Calculated properties

[HSE06 hybrid DFT] interstitial H in amorphous In-Hf-Zn oxide (In:Hf:Zn = 3:1:2), 145-atom sample no. 4 (remark: a learned potential made the glass; not checked against measurements; the RPA puts such levels lower in energy): transition level below conduction band (+1/-1, between each charge's most stable site, counting only the hydride at -1) = -0.51 eV, transition level below conduction band (+1/-1, between each charge's most stable site) = -0.38 eV
[HSE06 hybrid DFT] 2H-MoS2, silicon incorporated on the molybdenum sublattice: transition level below conduction band (-1/-2) = 0.57 eV